Calculated properties

| compound | symmetry | system | method | result |
|---|---|---|---|---|
| Ge6SiC | P3m1 | under biaxial strain of -0.75% in the (0001) plane | GFN1-xTB (tight binding) | lowest optical phonon at the zone centre (negative if imaginary) 44.35 cm⁻¹ |
| NbW2 | Cmcm | - | MACE-MPA-0 (machine-learned potential) | lowest optical phonon at the zone centre (negative if imaginary) 121.1 cm⁻¹ |
| 27R-carborundum | - | -3% [1-100] uniaxial strain | MEAM (force field) | lowest optical phonon at the zone centre (negative if imaginary) 85.87 cm⁻¹ |
| Au2BaO4 | I41/a | - | GGA-PBEsol | lowest optical phonon at the zone centre (negative if imaginary) 85.60 cm⁻¹; mean lattice thermal conductivity at 300 K 10.02 W/(m K); lattice thermal conductivity across the c axis at 300 K 9.386 W/(m K); lattice thermal conductivity along the c axis at 300 K 11.28 W/(m K); mean lattice thermal conductivity at 300 K with a single isotope of each element 10.04 W/(m K) |
| magnesium germanium diarsenide (MgGeAs2) | I-42d | - | GGA-PBEsol | lowest optical phonon at the zone centre (negative if imaginary) 62.80 cm⁻¹ |
| ordered ZnS0.75Se0.25 | Pmm2 | - | GGA-PBEsol | lowest optical phonon at the zone centre (negative if imaginary) 67.29 cm⁻¹; mean lattice thermal conductivity at 300 K 19.50 W/(m K); mean lattice thermal conductivity at 300 K with a single isotope of each element 20.64 W/(m K) |
| distrontium stannate (Sr2SnO4) | Cmce | under biaxial strain of -1% in the (100) plane | MACE-MPA-0+D3(BJ) (machine-learned potential) | lowest optical phonon at the zone centre (negative if imaginary) -25.00 cm⁻¹ |
| Au3Pt2 | R-3m | under biaxial strain of +1% in the (0001) plane | EAM (force field) | lowest optical phonon at the zone centre (negative if imaginary) 29.05 cm⁻¹ |
| GaCdCuS3 | Cm | - | GGA-PBEsol | lowest optical phonon at the zone centre (negative if imaginary) 57.23 cm⁻¹ |
| Ti2MoSb | P4/mmm | - | optB88-vdW | lowest optical phonon at the zone centre (negative if imaginary) 116.5 cm⁻¹ |
| TaRb2CsPo4 | I-42m | - | r2SCAN+D3(BJ) | lowest optical phonon at the zone centre (negative if imaginary) 27.22 cm⁻¹; mean electronic relative permittivity 5.168; long-wavelength refractive index (mean over directions) 2.273 |
| BaMg2SeS2 | Immm | -3% uniaxial strain along [001] | GGA-PBEsol | lowest optical phonon at the zone centre (negative if imaginary) 46.35 cm⁻¹; mean electronic relative permittivity 5.551; long-wavelength refractive index (mean over directions) 2.356 |